Calculated properties

Si, Tc at an interstitial site, charge -1, spin 1, about Td symmetry, nucleus: Si with 4 Si at 2.35 to 2.38 Å and 1 Tc at 2.72 Å, 2.72 Å from the atom with the most spin, mean of 6 alike | HSE06 (remark: sensitive to the k-mesh; the isotropic part lacks core polarization) | isotropic ²⁹Si hyperfine coupling a 12.7 MHz | axial ²⁹Si hyperfine coupling b (A∥ = a + 2b) -0.60 MHz